{"compound": "BeCd2ZnS4", "space_group": "R3m", "method": "DFT-PBEsol", "harmonic average of the effective mass of holes over crystal directions [m0]": 0.434, "isotropic shear modulus μ (Hill approximation) [GPa]": 23.85, "Hill-averaged Young's modulus [GPa]": 64.17, "c11 [GPa]": 96.90, "c12 [GPa]": 48.35}
{"compound": "trigonal strontium silver sulfide (SrAg₂S₂)", "space_group": "P3̄m1", "method": "SCAN", "harmonic average of the effective mass of holes over crystal directions [m0]": 0.439}
{"compound": "SrGe2Br5Cl", "space_group": "Cm", "method": "SCAN+rVV10", "harmonic average of the effective mass of holes over crystal directions [m0]": 1.662}
{"compound": "cubic NaRa₂O₆I", "space_group": "Fm3̄m", "method": "DFT-HSE06", "remark": "doubtful", "harmonic average of the effective mass of holes over crystal directions [m0]": 2.538}
{"compound": "orthorhombic As₂Se₅", "space_group": "Fdd2", "method": "MS0", "harmonic average of the effective mass of holes over crystal directions [m0]": 2.087}
{"compound": "FrCsAgGaCl6", "space_group": "F-43m", "method": "r²SCAN+rVV10+SOC", "remark": "doubtful", "harmonic average of the effective mass of holes over crystal directions [m0]": 0.744}
{"compound": "Ga4AlAs2P3", "space_group": "Imm2", "method": "DFT (LDA)", "harmonic average of the effective mass of holes over crystal directions [m0]": 0.183}
{"compound": "rhombohedral cesium gold chloride (CsAuCl₆)", "space_group": "R3̄", "method": "DFT-PBEsol", "remark": "doubtful", "harmonic average of the effective mass of holes over crystal directions [m0]": 4.308}
{"compound": "rhombohedral magnesium indium oxide (Mg₃In₂O₆)", "space_group": "R3m", "method": "DFT-r2SCAN", "remark": "doubtful", "harmonic average of the effective mass of holes over crystal directions [m0]": 2.453}
{"compound": "monoclinic potassium silver gold selenide (KAgAu₂Se₂)", "space_group": "C2/m", "method": "r²SCAN+D3(BJ)-ATM", "harmonic average of the effective mass of holes over crystal directions [m0]": 0.451}
{"compound": "tetragonal barium lead strontium oxide (BaPb₂SrO₄)", "space_group": "P4/mmm", "method": "WC", "harmonic average of the effective mass of holes over crystal directions [m0]": 0.129}
{"compound": "monoclinic KRbSrZn₂Se₄", "space_group": "Cm", "method": "TASK", "harmonic average of the effective mass of holes over crystal directions [m0]": 0.908}
{"compound": "KSnH", "space_group": "Ama2", "method": "DFT (LDA)", "harmonic average of the effective mass of holes over crystal directions [m0]": 0.513, "isotropic shear modulus μ (Hill approximation) [GPa]": 10.47, "Hill-averaged Young's modulus [GPa]": 26.50, "Hill-averaged Poisson ratio": 0.265, "longitudinal wave velocity of the polycrystalline aggregate [km s⁻¹]": 3.047}
{"compound": "KAg2AsCl6", "space_group": "R-3", "method": "DFT-r2SCAN", "remark": "doubtful", "harmonic average of the effective mass of holes over crystal directions [m0]": 2.775}
{"compound": "monoclinic LaSe₂Cl₂", "space_group": "C2/m", "method": "HSE06+D3(BJ)", "remark": "doubtful", "harmonic average of the effective mass of holes over crystal directions [m0]": 3.949}
{"compound": "CsLiZnS2", "space_group": "C2/c", "method": "mBEEF", "harmonic average of the effective mass of holes over crystal directions [m0]": 0.792}